Calculations on an O atom (bonded to 4 In at 2.13 to 2.24 Å) in non-crystalline In-Ga oxide of metal composition In:Ga = 2:1 (sample 7, generated by quenching, no defect introduced) with r²SCAN (remark: such values missed their lab check; a learned potential made the glass) yield a ¹⁷O C_Q of -1.06 MHz and an asymmetry parameter of the nuclear quadrupole interaction of 0.70.